DFT results

With r2SCAN meta-GGA, we obtain for NaAgS (Cmme, orthorhombic) a mean electron effective mass of 0.44 m_e.